DFT results

Ca1 Fe1 Ir1 P2 (space group I-4m2, #119) | PBEsol | mean density of states in a window of roughly ±0.2 eV centred on EF 0.378 states/eV per atom | shear modulus (VRH average) 95.01 GPa | Young's modulus E in the Hill approximation 231.5 GPa | elastic constant C11 301.3 GPa | elastic constant C12 115.9 GPa | elastic constant C13 73.15 GPa
Ru2NiCu5 (space group P3m1), (11-20) surface, 6.4 Å film | PBEsol | mean density of states in a window of roughly ±0.2 eV centred on EF 0.915 states/eV per atom
Mo1 Ta2 W2 (space group R-3m, #166) | LDA | mean density of states in a window of roughly ±0.2 eV centred on EF 0.516 states/eV per atom
Fe2Pd8Sb (space group C2/m), (100) surface, 13.3 Å film | HSE03 | mean density of states in a window of roughly ±0.2 eV centred on EF 0.373 states/eV per atom | spin polarization near EF -28.39 % | max. atomic spin moment ms 3.741 Bohr magnetons
Al1 Cu1 Mn1 Pt1, (110) surface slab, ca. 11 Å thick, outermost aluminum exchanged for gallium | PBEsol | mean density of states in a window of roughly ±0.2 eV centred on EF 0.449 states/eV per atom | spin polarization near EF -13.67 % | max. atomic spin moment ms 3.920 Bohr magnetons
Al1 Au2 La1 Zn1, (100) surface slab, ca. 8 Å thick, outermost aluminum exchanged for gallium | PBEsol | mean density of states in a window of roughly ±0.2 eV centred on EF 0.711 states/eV per atom
Nb1 Pd1 (space group P4/mmm, #123), (110) face, d_slab = 9.8 Å | r2SCAN | mean density of states in a window of roughly ±0.2 eV centred on EF 0.939 states/eV per atom
Au1 Fe1 Pt2 (space group R-3m, #166), (11-20) face, d_slab = 8.3 Å | r2SCAN+rVV10 | mean density of states in a window of roughly ±0.2 eV centred on EF 0.599 states/eV per atom | spin polarization near EF -53.29 % | max. atomic spin moment ms 3.383 Bohr magnetons
CrNi5 (space group P4/mmm), (101) surface, 9.5 Å film | HSE12 | mean density of states in a window of roughly ±0.2 eV centred on EF 0.254 states/eV per atom | max. atomic spin moment ms 3.567 Bohr magnetons
MgLaPd2 (space group R-3m), (10-10) surface, 7.8 Å film | HSE06 | mean density of states in a window of roughly ±0.2 eV centred on EF 0.362 states/eV per atom
Co9 Mo1 Ta2 (space group P-3m1, #164), (0001) face, d_slab = 6.2 Å | HSE06 | mean density of states in a window of roughly ±0.2 eV centred on EF 0.352 states/eV per atom | spin polarization near EF 26.34 % | max. atomic spin moment ms 1.859 Bohr magnetons
SrMgCu2Zn2 (space group P-3m1), (11-20) surface, 8.6 Å film | r2SCAN (remark: doubtful) | mean density of states in a window of roughly ±0.2 eV centred on EF 0.592 states/eV per atom
Co2 Sn1 Zr2 (space group P4/mbm, #127), (100) face, d_slab = 7.1 Å | HSE06 | mean density of states in a window of roughly ±0.2 eV centred on EF 0.612 states/eV per atom
Ba3FeSb2O6 (space group P-3m1), (10-10) surface, 15.0 Å film | HSE06 (remark: not the ground state; doubtful: the cells may be in different spin or electronic states, so their differences needn't come from the stated change) | mean density of states in a window of roughly ±0.2 eV centred on EF 0.138 states/eV per atom | spin polarization near EF 8.22 %
Au1 Sn4, (010) surface slab, ca. 12 Å thick, outermost tin exchanged for antimony | LDA (remark: doubtful) | mean density of states in a window of roughly ±0.2 eV centred on EF 0.684 states/eV per atom
Co1 Pt3, (111) surface slab, around 11 Å in thickness | PBEsol | mean density of states in a window of roughly ±0.2 eV centred on EF 1.456 states/eV per atom | spin polarization near EF -40.34 % | max. atomic spin moment ms 2.047 Bohr magnetons
La4 Sr1 Te5 (space group I4/mmm, #139), (100) face, d_slab = 6.8 Å | PBEsol | mean density of states in a window of roughly ±0.2 eV centred on EF 0.539 states/eV per atom
Ge2 Mg1 Sr1 Zn2 (space group P-3m1, #164), (11-20) face, d_slab = 6.4 Å | PBEsol | mean density of states in a window of roughly ±0.2 eV centred on EF 0.537 states/eV per atom
Co1 Hf1 Rh1 Sc1 (space group F-43m, #216) | PBEsol | mean density of states in a window of roughly ±0.2 eV centred on EF 0.752 states/eV per atom | avg. Fermi velocity vF 4.150 10⁵ m/s | spin polarization near EF 1.45 % | shear modulus (VRH average) 45.45 GPa | Young's modulus E in the Hill approximation 124.4 GPa | elastic constant C11 198.0 GPa
FePd3 (space group I4/mmm), (100) surface, 5.8 Å film | PBEsol | mean density of states in a window of roughly ±0.2 eV centred on EF 1.061 states/eV per atom | spin polarization near EF -49.31 % | max. atomic spin moment ms 3.372 Bohr magnetons
Ag1 Cu5 (space group P4/mmm, #123) | r2SCAN | mean density of states in a window of roughly ±0.2 eV centred on EF 0.286 states/eV per atom
Cu1 Ge1 Hf2 (space group P2_1/m, #11) | r2SCAN | mean density of states in a window of roughly ±0.2 eV centred on EF 0.700 states/eV per atom | shear modulus (VRH average) 75.11 GPa | Young's modulus E in the Hill approximation 192.5 GPa | Poisson's ratio (Hill) 0.281 | polycrystalline longitudinal sound velocity 4.611 km/s | shear sound speed (polycrystalline) 2.544 km/s
B20 NiSi, (001) face, d_slab = 8.9 Å | r2SCAN | mean density of states in a window of roughly ±0.2 eV centred on EF 0.280 states/eV per atom
Pd4Ag3 (space group I4/mmm), (001) surface, 14.0 Å film | PBEsol | mean density of states in a window of roughly ±0.2 eV centred on EF 0.972 states/eV per atom